ordered Hf$_{0.6}$Zr$_{0.4}$N (C2/m, No. 12), neutral N vacancy (site 3 of 3), 30-site supercell / r2SCAN meta-GGA / N(E) within ~0.4 eV of E$_F$ 0.326 states/eV per atom
Al$_3$Ru$_2$(001) (I4/mmm, No. 139), 14.3 Å thick film / DFT (PBE) (remark: doubtful) / N(E) within ~0.2 eV of E$_F$ 0.210 states/eV per atom
MgZnAl4O8 (F-43m), neutral O vacancy (next to 3 Al and 1 Mg), 28-atom cell, from the pure elements / SevenNet-l3i5 (machine-learned potential) / ΔE$_f$ 7.54 eV
CuNiCo(11$\bar{2}$0) (P3m1, No. 156), 6.3 Å thick film / PET-OMat-S (machine-learned potential) / surface energy per unit area 2.18 J/m²
rutile germanium dioxide(100) (P4$_2$/mnm, No. 136), 8.8 Å thick film / DFT (PBEsol) / surface energy per unit area 1.11 J/m²
rock-salt LiBr (Fm-3m), (001) surface, 16.2 Å film / SCAN / VBM depth below vacuum 6.91 eV
Ca$_2$Sr$_2$SiGe (Pmn2$_1$, No. 31), Y substituting for Ca (next to 1 Ge and 3 Si), site fraction 1/8 / AM05 / computed widest band gap in the vicinity of the Fermi level 0.373 eV / computed energy separation between the highest filled and lowest empty states 0.000 eV
Ba2FeNbO6 (P4/mmm) / DFT (PBEsol) (remark: not the ground state) / N(E) within ~0.4 eV of E$_F$ 0.224 states/eV per atom / electron spin polarization in an energy window around E$_F$ -37.29 % / largest on-site spin moment 3.121 Bohr magnetons
half-Heusler PtTiGe(110) (F$\bar{4}$3m, No. 216), 10.5 Å thick film / optB88-vdW / VBM depth below vacuum 4.53 eV
Al$_2$GaScN$_4$ (Pm, No. 6), O substituting for N (next to 3 Al and 1 Sc), biaxially strained by +3% in the (010) plane ({11-20} in parent hexagonal indices), 1 out of 16 replaced / optB88-vdW (remark: doubtful) / total spin moment per cell 0.452 Bohr magnetons / largest on-site spin moment 0.068 Bohr magnetons
BiSbSTe$_2$ (R3m, No. 160), two-dimensional (2D) nanosheet, 1 layer thick / PBE+D3 (remark: doubtful) / conduction band minimum below the vacuum level 3.98 eV
orthorhombic indium monosulfide(010), 5.3 Å thick film / r2SCAN meta-GGA / surface energy per unit area 0.81 J/m²
Pd$_2$Pt$_2$GeSi$_3$ (Pm, No. 6) / r2SCAN meta-GGA / cell length a 5.650 Å / unit-cell edge length b 3.562 Å / c-axis lattice parameter 12.15 Å / cell angle beta (conventional cell) 90.21 degrees
H$_4$NF phase I, S substituting for N, site fraction 1/6 / DFT-LDA (remark: doubtful) / total spin moment per cell 0.333 Bohr magnetons / largest on-site spin moment 0.004 Bohr magnetons
quartz (silica) (P3$_2$21, No. 154), neutral Cu interstitial defect, supercell of 27 atoms, under oxygen-rich conditions / RPBE (remark: doubtful: it includes the strain energy of another functional's geometry) / ΔE$_f$ 4.78 eV
SnVNb$_2$(010) (Ama2, No. 40), 7.3 Å thick film / PET-OMat-S (machine-learned potential) / surface energy per unit area 1.97 J/m²
ordered GaP$_{0.4}$As$_{0.6}$ (R3m, No. 160) / DFT (PBEsol) / average volume per atom 21.6 Å³ per atom
In2SbAs (P-4m2), (100) surface, 6.8 Å film / optB88-vdW / VBM depth below vacuum 4.71 eV
In5AlAs6 (P1), neutral Al-on-As antisite (site 1 of 6), 24-atom cell, from the pure elements / RPBE (remark: doubtful: it includes the strain energy of another functional's geometry) / ΔE$_f$ 2.11 eV
Pd$_2$LaSi$_2$(100) (I4/mmm, No. 139), 4.3 Å thick film / DFT (PBE) / surface energy per unit area 1.30 J/m²
CrWP$_2$ (P3m1, No. 156) / WC (remark: doubtful: it includes the strain energy of another functional's geometry) / ΔH$_f$ -0.52 eV/atom
SnTiSe$_4$ (P$\bar{3}$m1, No. 164), Nb substituting for Ti, biaxial ε$_∥$ = +1% on (0001), doping level 1/4 / DFT-LDA (remark: doubtful: it includes the strain energy of another functional's geometry) / substitutional energy 1.00 eV
MnP, (100) film, about 8 Å thick, with As for the outermost P / DFT (PBE) / N(E) within ~0.2 eV of E$_F$ 0.774 states/eV per atom / electron spin polarization in an energy window around E$_F$ -3.13 % / largest on-site spin moment 2.458 Bohr magnetons
In5GaSe6 (Cm), sheet, 1 layer / PBE+D3(BJ) / ΔH$_f$ -0.42 eV/atom